Formula; Symmetry; System; Functional; Remark; Result; measured
MoPt2SeS4Te; P1; -; DFT (LDA); doubtful: it includes the strain energy of another functional's geometry; formation energy referenced to the Cm phases of MoPt₂Se₅Te and MoPt₂S₅Te -5.733 meV/atom; -
Ca2AgTeO6; P1; neutral Ag interstitial, 30-atom cell, from the pure elements; DFT-r2SCAN; doubtful: it includes the strain energy of another functional's geometry; E_form 0.69 eV; -
stibnite Sb2S3; Pnma; Hg substituting for Sb (3-fold site), 1 in 16; rVV10; doubtful: the moment doesn't fit the electron count, so bands are partly filled on this k-mesh; "net magnetic moment of the simulation cell (spin only) 0.764 μB; maximum site-projected spin moment 0.099 μB"; -
Mn5Si3-type Si₃Y₅; -; Sb_{Si} defect, 1 in 12; DFT-r2SCAN; -; energy of substitution -0.83 eV; -
Cr4AlB6; Cmmm; In substituting for Al, 1 in 4; DFT-r2SCAN; -; energy of substitution 2.15 eV; -
C₅HfNb₂Ti₂; R3m, no. 160; -; OFR2; -; density of states within about 0.4 eV of the Fermi energy 0.274 states/eV per atom; -
Ge₆Mo₂Ti; C222, no. 21; neutral V_{Ge} defect (next to 5 Ge, 2 Mo and 3 Ti), 36-atom cell; HSEsol; -; density of states within about 0.4 eV of the Fermi energy 0.297 states/eV per atom; -
AlNaP₂Se₆; C2, no. 5; freestanding sheet, 1 layer; MACE-MPA-0+D3(BJ) (machine-learned potential); -; formation energy -0.47 eV/atom; -
Ca₂CuLa; P4mm, no. 99; Ag_{Cu} defect, 1 in 8; WC; -; density of states within about 0.4 eV of the Fermi energy 1.145 states/eV per atom; -
In₄Po₃Rb₄Te; Cm, no. 8; -; DFT-r2SCAN; -; volume 41.6 Å^3/atom; -
rock-salt cadmium oxide; -; -; DFT-HSE06; -; calculated lowest direct bandgap 2.150 eV; smallest direct gap 2.35 eV (295 K)
BNi₆Sc₂; Fm3̄m, no. 225; Ga_{B} defect, 1 in 4; DFT-r2SCAN; -; energy of substitution 1.46 eV; -